Relaxed structures from a DFT study of Au on Ga's site at the Ga core of the 90° Shockley partial in GaAs (F-43m)

They can include metastable forms and reference structures, such as a clean host or a free molecule. Learned potentials proposed many of the starting structures, and made any amorphous part.

The defect in the dipole's cell (As288AuGa287, charge +2), relaxed in r2SCAN:
576
Lattice="19.6274 -19.6999 0.0151 21.968 19.6999 -0.0305 0 0 16.0337" pbc="T T T"
As 20.441 -16.826 0.014
Ga 22.732 -15.994 0.017
As 15.681 -13.535 0.012
As 22.626 -13.539 0.011
Ga 18.002 -12.713 0.013
As 10.982 -10.259 0.023
As 17.97 -10.251 0.008
Ga 20.289 -9.435 0.005
As 20.324 -6.975 0.002
As 27.202 -6.986 -0.003
Ga 22.641 -6.152 -0.001
Ga 29.506 -6.198 0.015
Ga 8.618 -6.11 0.018
As 22.761 -3.692 -0.006
As 29.564 -3.742 0.008
As 8.549 -3.64 0.021
Ga 3.826 -2.872 0.018
Ga 18.18 -2.869 -0.002
Ga 1.124 0.417 0.023
As 35.449 2.822 0.003
As 7.644 2.897 -0.003
Ga 23.467 3.709 -0.014
Ga 37.76 3.707 -0.011
As 30.602 6.1 0.029
As 16.682 6.152 -0.01
As 23.582 6.163 -0.008
Ga 18.989 6.967 -0.012
Ga 25.914 6.977 -0.002
Ga 32.94 6.951 0
As 12.138 9.42 -0.016
As 19.017 9.42 -0.003
As 25.954 9.44 -0.004
Ga 14.437 10.207 0.02
Ga 21.32 10.253 -0.01
Ga 28.282 10.263 0.01
As 21.285 12.712 -0.012
As 28.265 12.733 -0.004
Ga 16.696 13.462 -0.013
Ga 23.591 13.537 -0.013
As 23.486 15.995 -0.02
Ga 18.858 16.795 -0.021
As 3.475 -0.419 0.083
Ga 8.048 0.445 0.102
Ga 30.586 3.615 0.082
As 14.41 12.645 0.064
Ga 31.876 -3.017 0.212
Au 13.874 0.549 0.186
As 32.434 -0.628 0.722
Ga 11.662 0.701 1.548
As 34.729 -0.621 1.74
As 12.215 -3.611 1.883
As 28.789 -0.477 1.942
Ga 24.317 0.427 1.924
As 10.946 3.004 1.941
As 16.988 -16.819 2.012
Ga 19.292 -15.986 2.018
As 19.172 -13.534 2.014
As 26.047 -13.5 1.994
Ga 14.472 -12.751 2.017
Ga 21.476 -12.714 2.012
As 14.467 -10.267 2.011
As 21.44 -10.26 2.006
As 28.306 -10.25 1.99
Ga 30.615 -9.503 1.999
Ga 9.814 -9.409 2.031
Ga 16.8 -9.439 2.013
Ga 23.741 -9.432 2.006
As 30.609 -7.078 2.004
As 16.839 -6.966 2.014
As 23.769 -6.981 2.001
As 9.822 -6.918 2.021
Ga 19.177 -6.156 2.007
Ga 26.073 -6.172 1.998
Ga 12.167 -6.094 1.959
As 5.043 -3.67 2.029
As 19.301 -3.694 2.009
As 26.166 -3.716 1.992
Ga 35.111 -3.039 2.006
Ga 14.625 -2.889 1.99
Ga 21.639 -2.861 1.995
Ga 28.47 -2.933 2.008
As 21.957 -0.413 1.973
Ga 17.359 0.409 1.975
Ga 39.285 0.429 1.972
As 4.248 2.871 2.006
As 17.663 2.858 1.977
As 24.628 2.872 1.978
Ga 34.157 3.568 2.007
Ga 19.988 3.69 1.979
Ga 27.005 3.667 1.991
Ga 6.496 3.764 1.974
Ga 13.203 3.845 1.995
As 20.116 6.145 1.993
As 27.085 6.135 1.996
As 34.102 6.068 1.995
As 13.272 6.264 2.004
Ga 29.435 6.935 2.039
Ga 8.7 7.023 1.952
Ga 15.584 6.984 2.003
Ga 22.43 6.982 1.994
As 15.587 9.42 2.02
As 22.473 9.44 1.997
As 29.461 9.422 2.014
Ga 17.879 10.238 2.003
Ga 24.79 10.267 1.998
As 17.839 12.685 2.003
As 24.77 12.73 1.995
Ga 20.125 13.52 1.994
Ga 27.089 13.565 2.001
As 20.015 15.975 1.983
Ga 22.297 16.812 1.981
As 21.977 19.27 1.986
Ga 32.895 -6.303 2.111
Ga 7.365 -2.798 2.061
As 15.021 -0.456 2.121
Ga 4.675 0.427 2.064
As 31.709 2.768 2.135
As 32.859 -3.873 2.236
As 7.08 -0.338 2.202
Ga 31.034 0.394 2.449
As 11.729 -0.39 3.767
Ga 11.153 -2.803 3.94
As 38.087 -0.433 3.915
Ga 27.642 0.404 3.895
Ga 35.7 0.412 3.878
As 20.445 -16.826 4.02
Ga 22.733 -15.992 4.024
As 15.678 -13.547 4.016
As 22.619 -13.544 4.017
Ga 17.999 -12.722 4.015
Ga 24.907 -12.717 4.013
As 10.981 -10.273 4.029
As 17.972 -10.261 4.012
As 24.865 -10.273 4.009
Ga 27.157 -9.472 3.999
Ga 13.304 -9.407 4.011
Ga 20.29 -9.443 4.01
As 20.328 -6.985 4.005
As 27.158 -7.041 4.002
As 13.324 -6.918 3.994
Ga 29.468 -6.333 4.008
Ga 22.641 -6.155 4.003
Ga 15.68 -6.134 4.022
Ga 8.67 -6.031 4.034
As 29.462 -3.919 3.996
As 36.244 -3.77 4.029
As 15.772 -3.662 4.036
As 22.758 -3.699 3.995
As 8.686 -3.519 4.041
Ga 3.799 -2.881 4.021
Ga 18.148 -2.86 4.006
Ga 25.073 -2.876 3.991
As 3.472 -0.424 4.019
As 18.443 -0.408 4.02
As 25.341 -0.423 3.962
Ga 1.144 0.421 3.996
Ga 20.821 0.421 3.986
As 28.145 2.826 4.018
As 14.281 2.871 3.965
As 21.127 2.868 3.982
As 35.42 2.853 3.995
As 7.569 2.999 4.008
Ga 16.58 3.686 3.995
Ga 23.47 3.7 3.981
Ga 37.758 3.695 3.978
Ga 9.837 3.837 3.983
As 16.682 6.139 4.007
As 23.588 6.16 3.992
As 9.838 6.258 3.959
Ga 32.94 6.934 4.009
Ga 12.132 7.03 4.012
Ga 18.984 6.961 3.999
Ga 25.922 6.981 3.996
As 19.016 9.412 4.003
As 12.13 9.453 4.007
As 25.968 9.451 3.999
Ga 14.443 10.194 4.034
Ga 21.314 10.249 4.001
Ga 28.299 10.288 4.01
As 21.28 12.705 3.998
As 28.305 12.773 4.002
Ga 16.695 13.479 4.015
Ga 23.582 13.53 3.995
As 23.469 15.985 3.987
Ga 18.86 16.815 3.979
Ga 14.02 0.407 4.147
Ga 30.569 3.606 4.13
As 30.595 6.091 4.071
As 14.427 12.622 4.074
Ga 31.671 -3.045 4.24
Ga 8.05 0.614 4.3
As 31.155 -0.641 4.767
Ga 10.284 0.628 5.42
As 28.849 -0.624 5.755
As 34.786 -0.483 5.926
Ga 39.261 0.417 5.929
As 10.943 2.941 5.939
As 16.964 -16.828 6.017
Ga 19.275 -15.998 6.022
As 19.161 -13.543 6.023
As 26.04 -13.5 6.033
Ga 14.51 -12.712 6.022
Ga 21.468 -12.724 6.022
As 21.431 -10.269 6.017
As 14.486 -10.244 6.011
As 28.305 -10.247 6.006
Ga 30.607 -9.478 6.03
Ga 9.817 -9.41 6.033
Ga 16.817 -9.436 6.016
Ga 23.731 -9.443 6.011
As 30.606 -7.05 6.035
As 16.857 -6.974 6.011
As 23.756 -6.994 6.009
As 9.828 -6.918 6.035
Ga 19.188 -6.156 6.006
Ga 26.059 -6.2 6.007
Ga 12.173 -6.077 6.017
As 26.127 -3.755 6.004
As 5.004 -3.706 6.021
As 19.312 -3.697 5.996
As 12.224 -3.584 6.02
Ga 28.426 -3.027 5.98
Ga 21.648 -2.864 5.997
Ga 35.086 -2.947 6.016
Ga 7.311 -2.832 6.028
As 21.955 -0.415 5.984
Ga 24.285 0.439 5.977
As 4.23 2.88 6.02
As 17.692 2.862 6.002
As 24.607 2.881 5.994
Ga 13.235 3.734 5.977
Ga 20.012 3.689 5.993
Ga 26.969 3.695 5.992
Ga 34.238 3.684 6.038
Ga 6.489 3.762 6.037
As 20.123 6.146 6.002
As 34.156 6.145 6.012
As 13.259 6.176 5.992
As 27.073 6.155 6.008
Ga 8.697 7.02 5.979
Ga 15.56 6.966 6.013
Ga 22.436 6.976 5.998
Ga 29.419 6.964 6.047
As 15.58 9.404 6.034
As 22.472 9.433 6.003
As 29.456 9.441 6.023
Ga 17.876 10.223 6.007
Ga 24.788 10.253 6.003
As 17.847 12.667 6.007
As 24.756 12.713 5.999
Ga 20.126 13.528 6
Ga 27.071 13.537 6.001
As 20.016 15.986 5.988
Ga 22.299 16.823 5.99
As 21.992 19.283 5.967
Ga 32.903 -6.291 6.088
Ga 14.633 -2.806 6.061
As 6.77 -0.414 6.12
Ga 4.481 0.424 6.059
Ga 17.323 0.418 6.058
As 31.909 2.819 6.149
As 32.872 -3.858 6.169
As 14.935 -0.355 6.239
Ga 32.556 0.439 6.457
As 10.182 -0.399 7.7
Ga 10.822 -2.796 7.931
As 25.496 -0.419 7.919
Ga 27.893 0.418 7.887
Ga 35.941 0.387 7.883
Ga 9.861 3.786 7.949
As 20.431 -16.828 8.031
Ga 22.718 -15.994 8.035
As 15.683 -13.538 8.03
As 22.62 -13.538 8.028
Ga 18.003 -12.717 8.031
Ga 24.899 -12.676 8.024
As 10.982 -10.262 8.041
As 17.972 -10.256 8.026
As 24.876 -10.233 8.018
Ga 13.314 -9.429 8.019
Ga 20.29 -9.438 8.021
Ga 27.176 -9.425 8.007
As 13.357 -6.953 7.998
As 20.327 -6.978 8.016
As 27.2 -6.981 8.014
Ga 15.705 -6.155 8.017
Ga 22.642 -6.152 8.013
Ga 29.504 -6.196 8.031
Ga 8.599 -6.131 8.039
As 36.236 -3.795 8.003
As 8.509 -3.669 8.044
As 15.835 -3.697 8.009
As 22.763 -3.691 8.005
As 29.564 -3.74 8.025
Ga 3.818 -2.872 8.037
Ga 18.192 -2.876 8.009
Ga 25.082 -2.861 8.001
As 18.538 -0.43 7.994
As 38.242 -0.438 7.969
Ga 1.119 0.416 8.04
Ga 20.858 0.424 7.985
As 35.449 2.821 8.021
As 7.625 2.881 8.014
As 21.14 2.871 8
As 28.18 2.856 7.975
As 14.362 3.001 8.001
Ga 23.473 3.709 8.001
Ga 37.762 3.705 8.007
Ga 16.647 3.756 8.006
As 30.601 6.1 8.046
As 9.836 6.216 7.971
As 16.715 6.188 8.014
As 23.583 6.162 8.008
Ga 32.939 6.949 8.017
Ga 12.133 6.988 7.991
Ga 19.01 6.994 8.008
Ga 25.914 6.974 8.015
As 12.135 9.417 8.002
As 19.029 9.439 8.014
As 25.95 9.434 8.013
Ga 14.433 10.208 8.038
Ga 21.327 10.265 8.007
Ga 28.276 10.253 8.027
As 21.288 12.72 8.005
As 28.251 12.719 8.014
Ga 16.695 13.464 8.004
Ga 23.591 13.541 8.005
As 23.481 15.997 7.997
Ga 18.86 16.797 7.996
As 3.467 -0.419 8.101
Ga 7.895 0.406 8.114
Ga 30.585 3.615 8.097
As 14.41 12.645 8.081
Ga 31.876 -3.017 8.229
Ga 13.884 0.624 8.278
As 32.435 -0.628 8.74
Ga 11.639 0.619 9.347
As 34.73 -0.621 9.758
As 12.245 -3.575 9.88
Ga 24.334 0.429 9.935
As 10.967 2.94 9.926
As 16.988 -16.82 10.032
Ga 19.292 -15.988 10.039
As 19.172 -13.535 10.035
As 26.041 -13.506 10.011
Ga 14.473 -12.753 10.035
Ga 21.476 -12.714 10.032
As 14.469 -10.269 10.029
As 21.439 -10.259 10.025
As 28.302 -10.246 10.005
Ga 30.611 -9.499 10.011
Ga 9.819 -9.4 10.048
Ga 16.803 -9.444 10.032
Ga 23.739 -9.429 10.024
As 30.607 -7.075 10.02
As 16.847 -6.974 10.032
As 23.767 -6.977 10.019
As 9.833 -6.907 10.036
Ga 19.182 -6.16 10.022
Ga 26.071 -6.168 10.015
Ga 12.18 -6.063 9.966
As 5.031 -3.676 10.048
As 19.314 -3.699 10.02
As 26.163 -3.712 10.009
Ga 35.112 -3.039 10.023
Ga 21.649 -2.86 10.008
Ga 28.468 -2.931 10.025
Ga 14.685 -2.822 9.989
As 28.784 -0.474 9.958
As 15.216 -0.406 10.038
As 21.984 -0.413 9.979
Ga 17.507 0.419 10.018
Ga 39.292 0.429 9.994
As 4.233 2.869 10.022
As 17.721 2.873 10.007
As 24.634 2.875 9.996
Ga 34.157 3.568 10.025
Ga 20.026 3.703 10.008
Ga 27.008 3.67 10.008
Ga 6.481 3.755 9.986
Ga 13.21 3.829 9.97
As 27.088 6.138 10.014
As 34.102 6.068 10.013
As 13.273 6.246 10.012
As 20.133 6.156 10.011
Ga 8.691 7.027 9.963
Ga 15.58 6.989 10.017
Ga 22.441 6.989 10.013
As 15.587 9.423 10.036
As 22.477 9.446 10.014
As 29.465 9.426 10.031
Ga 17.878 10.243 10.019
Ga 24.792 10.269 10.016
As 17.84 12.689 10.02
As 24.767 12.73 10.012
Ga 20.126 13.524 10.011
Ga 27.085 13.562 10.021
As 20.016 15.978 10.001
Ga 22.298 16.815 10.001
As 21.987 19.273 10.014
Ga 32.894 -6.302 10.127
Ga 7.349 -2.805 10.088
Ga 4.649 0.425 10.098
Ga 29.437 6.939 10.056
As 7.032 -0.351 10.25
As 31.707 2.769 10.151
As 32.858 -3.873 10.254
Ga 31.031 0.395 10.465
As 11.795 -0.366 11.663
Ga 11.186 -2.758 11.936
As 38.087 -0.433 11.933
Ga 27.641 0.405 11.916
Ga 35.701 0.413 11.895
As 14.296 2.875 11.948
Ga 9.831 3.828 11.932
As 20.447 -16.827 12.043
Ga 22.736 -15.995 12.047
As 15.678 -13.546 12.035
As 22.62 -13.545 12.037
Ga 18 -12.721 12.036
Ga 24.908 -12.718 12.03
As 10.984 -10.267 12.045
As 17.972 -10.26 12.033
As 24.864 -10.273 12.026
Ga 27.157 -9.47 12.015
Ga 13.306 -9.398 12.024
Ga 20.29 -9.441 12.029
As 20.328 -6.983 12.025
As 27.157 -7.039 12.019
As 13.329 -6.906 12.002
Ga 29.467 -6.332 12.024
Ga 22.64 -6.152 12.022
Ga 15.684 -6.122 12.03
Ga 8.68 -6.015 12.046
As 29.46 -3.918 12.013
As 36.244 -3.77 12.047
As 15.792 -3.65 12.03
As 22.758 -3.696 12.016
Ga 3.802 -2.88 12.044
Ga 18.172 -2.858 12.018
Ga 25.072 -2.872 12.011
As 18.556 -0.418 12.041
As 25.339 -0.419 11.985
Ga 1.155 0.421 12.032
Ga 14.102 0.395 12.027
Ga 20.892 0.424 12.011
As 28.146 2.828 12.037
As 21.15 2.874 12.011
As 35.42 2.854 12.013
As 7.568 2.985 12.01
Ga 16.589 3.692 12.004
Ga 23.485 3.706 12.005
Ga 37.759 3.695 11.998
As 16.689 6.145 12.016
As 23.597 6.166 12.012
As 9.838 6.252 11.957
Ga 32.941 6.938 12.026
Ga 12.126 7.036 11.998
Ga 18.99 6.966 12.013
Ga 25.928 6.987 12.015
As 19.019 9.417 12.017
As 12.129 9.459 12.019
As 25.973 9.456 12.016
Ga 14.443 10.196 12.046
Ga 21.317 10.252 12.018
Ga 28.305 10.296 12.027
As 21.282 12.708 12.015
As 28.313 12.781 12.018
Ga 16.696 13.48 12.032
Ga 23.584 13.532 12.014
As 23.471 15.988 12.007
Ga 18.861 16.815 11.997
As 8.708 -3.504 12.05
As 3.486 -0.421 12.071
Ga 30.569 3.608 12.147
As 30.597 6.095 12.089
As 14.428 12.624 12.091
Ga 31.67 -3.045 12.257
Ga 8.095 0.603 12.313
As 31.153 -0.64 12.784
Ga 10.367 0.638 13.333
As 28.848 -0.624 13.774
As 34.783 -0.484 13.942
Ga 39.26 0.418 13.948
As 10.92 2.965 13.911
Ga 13.191 3.756 13.904
As 16.966 -16.828 14.036
Ga 19.277 -15.998 14.042
As 19.163 -13.543 14.043
As 26.048 -13.501 14.047
Ga 14.509 -12.708 14.039
Ga 21.469 -12.723 14.041
As 21.432 -10.268 14.036
As 14.485 -10.238 14.026
As 28.308 -10.25 14.019
Ga 30.609 -9.478 14.043
Ga 9.821 -9.4 14.049
Ga 16.815 -9.426 14.034
Ga 23.732 -9.442 14.028
As 16.852 -6.961 14.026
As 23.755 -6.993 14.027
As 9.838 -6.905 14.046
Ga 19.187 -6.152 14.027
Ga 26.059 -6.2 14.025
Ga 12.183 -6.059 14.023
As 26.125 -3.754 14.023
As 5.023 -3.696 14.038
As 19.31 -3.694 14.023
As 12.251 -3.564 14.018
Ga 28.425 -3.027 13.999
Ga 21.648 -2.862 14.022
Ga 35.085 -2.947 14.032
Ga 7.336 -2.821 14.041
Ga 14.658 -2.777 14.049
As 21.968 -0.414 14.03
Ga 17.374 0.412 14.022
Ga 24.293 0.44 14.011
As 4.248 2.877 14.04
As 17.688 2.861 14.014
As 24.613 2.883 14.019
Ga 20.007 3.693 14.013
Ga 26.973 3.698 14.014
Ga 6.506 3.761 14.04
As 20.124 6.148 14.017
As 34.156 6.148 14.029
As 13.258 6.201 13.989
As 27.077 6.159 14.027
Ga 8.706 7.016 13.982
Ga 15.562 6.966 14.017
Ga 22.438 6.978 14.016
As 15.581 9.406 14.048
As 22.474 9.436 14.019
As 29.461 9.447 14.039
Ga 17.878 10.221 14.022
Ga 24.791 10.258 14.02
As 17.847 12.666 14.024
As 24.764 12.718 14.016
Ga 20.126 13.527 14.017
Ga 27.081 13.547 14.017
As 20.016 15.985 14.006
Ga 22.3 16.821 14.009
As 21.988 19.281 13.99
As 30.606 -7.05 14.052
Ga 32.903 -6.291 14.105
As 15.014 -0.323 14.134
Ga 4.54 0.422 14.103
Ga 34.237 3.685 14.054
Ga 29.422 6.969 14.065
As 32.871 -3.858 14.186
As 6.851 -0.398 14.173
As 31.909 2.82 14.166
Ga 32.555 0.439 14.472
As 10.44 -0.327 15.7
Ga 10.878 -2.773 15.944
As 25.498 -0.421 15.949
Ga 27.895 0.417 15.909
Ga 35.937 0.387 15.898
Ga 9.873 3.802 15.944
Ga 24.906 -12.676 16.037
As 24.879 -10.234 16.034
Ga 13.314 -9.424 16.034
Ga 27.181 -9.431 16.023
As 13.352 -6.946 16.012
Ga 15.696 -6.141 16.032
As 36.235 -3.797 16.02
As 15.817 -3.671 16.029
Ga 25.081 -2.862 16.022
As 18.495 -0.422 16.022
As 38.235 -0.44 15.984
Ga 20.828 0.423 16.017
As 21.13 2.869 16.019
As 28.182 2.855 15.995
As 14.208 3.038 15.978
Ga 16.554 3.695 16.001
As 9.844 6.227 15.984
Ga 12.142 6.991 16.004
